D03-ordered Fe3Al | MVS | density of states N(E) averaged over approximately EF ± 0.2 eV 0.849 states/eV per atom | average electron speed at the Fermi level 3.387 10⁵ m/s | spin polarisation near the Fermi level -62.79 % | maximum atom-resolved spin moment 2.643 μ_B [measured: ordered moment 2.14 μB (ordered bcc, for Fe, Fe site with eight Fe neighbours)]